DFT results

We ran r²SCAN on V_O× in K3BiO3 (I-43m, No. 217) and found that its change in total supercell magnetisation on introducing a vacancy is 0.00 Bohr magnetons.
We ran r²SCAN on a neutral La vacancy in LaRh2Ge2 (I4/mmm) and found that its change in total supercell magnetisation on introducing a vacancy is 0.00 Bohr magnetons.
When V_Sn× in ilmenite CdSnO3 (R-3, No. 148) is calculated with r²SCAN, the change in total supercell magnetisation on introducing a vacancy is 0.00 Bohr magnetons.
We ran r²SCAN on v_O× in Ba2NbVO6 (I4/mmm, No. 139) and found that its change in total supercell magnetisation on introducing a vacancy is 0.71 Bohr magnetons.
When V_C× in HfTa5C6 (C2/m, No. 12) is calculated with r²SCAN, the change in total supercell magnetisation on introducing a vacancy is 0.00 Bohr magnetons.
When V_Mo× in Gd2Mo3O12 (C2/c, No. 15) is calculated with r²SCAN+U, the change in total supercell magnetisation on introducing a vacancy is -2 Bohr magnetons.
We ran r²SCAN on V_In× in epsilon-In2S3 and found that its change in total supercell magnetisation on introducing a vacancy is 1 Bohr magnetons.
We ran r²SCAN+rVV10 on V_O× in Tl2TiO3 (Pnma, No. 62) and found that its change in total supercell magnetisation on introducing a vacancy is 0.00 Bohr magnetons.
When V_Ni× in CaNi2Si (P63/mmc, No. 194) is calculated with r²SCAN, the change in total supercell magnetisation on introducing a vacancy is 0.00 Bohr magnetons.
We ran r²SCAN+U on V_Zn× in K2Zn2Mo3O12 (P21/c, No. 14) and found that its change in total supercell magnetisation on introducing a vacancy is 0.00 Bohr magnetons.
We ran r²SCAN on a neutral O vacancy in TiRuO4 (Cmmm) and found that its change in total supercell magnetisation on introducing a vacancy is 0.01 Bohr magnetons.
When a neutral Mg vacancy in Mg3Ga2S6 (R-3m) is calculated with r²SCAN, the change in total supercell magnetisation on introducing a vacancy is 0.00 Bohr magnetons.